DFT results

Calculations on B2 MgAg (Pm-3m) with PBE yield a DOS near EF (about ±0.2 eV) of 0.294 states/eV per atom and a mean Fermi velocity ⟨vF⟩ of 12.78 10⁵ m/s.

With LDA, we obtain for Pb7GeO8 (Cm) (using the Sn7GeO8 cell parameters) a harmonic mean of the directional hole effective masses of 2.716 m_e.

Calculations on B3N2P (P-6m2) with GFN1-xTB (tight binding) (remark: doubtful: it relaxed to a cell whose proportions differ from the given one's by over 8%) yield an atomic volume of 11.1 Å³ per atom.

With PBE+U, we obtain for Na3V5O14 (P31m) an E_form of -2.33 eV per atom.

Calculations on Pt5AlP (P4/mmm) with PBE yield a DOS near EF (about ±0.2 eV) of 0.145 states/eV per atom.

With PBE, we obtain for PbSnSTe (R3m) (at 0.5 GPa) an atomic volume of 29.6 Å³ per atom.

Calculations on HgCd2STe2 (P3m1) with r2SCAN yield a compression modulus of 45 GPa.

Calculations on InGa2SbAs2 (P3m1) with SevenNet-l3i5 (machine-learned potential) yield an elastic stiffness c44 of 19.63 GPa, a Voigt-Reuss-Hill Poisson ratio ν_VRH of 0.292, an estimated Vickers hardness (empirical correlation) of 3.231 GPa, a longitudinal sound velocity vl (polycrystalline) of 3.716 km s⁻¹, a transverse elastic wave velocity in the polycrystal of 2.015 km s⁻¹ and a Debye characteristic temperature from elastic data of 221.4 K.

Calculations on LaScTe3 (P3m1) (on the lattice of LaAlTe3) with MACE-MPA-0+D3(BJ) (machine-learned potential) yield a shear modulus (VRH average) of 6.00 GPa, an aggregate Young's modulus Y (VRH) of 17.06 GPa, an elastic stiffness c11 of 41.99 GPa, an elastic stiffness c12 of 26.97 GPa, an elastic stiffness c13 of 35.89 GPa and an elastic stiffness c33 of 65.13 GPa.

With PBE, we obtain for theta-Al2O3 ((001)-plane biaxial strain: +1.5%) a distance from oxygen to the furthest atom in its first coordination sphere of 2.044 Å and a strain component in the direction normal to (001) of -0.690 %.

Calculations on Mo2GaC MAX phase ((11-20)-plane biaxial strain: -3.6%) with r2SCAN yield a strain component in the direction normal to (11-20) of 4.198 %.

With PET-OMat-S (machine-learned potential), we obtain for Ge3Sn (C2/m) a lowest optical-branch frequency at the BZ center (negative for an imaginary mode) of 58.29 cm-1.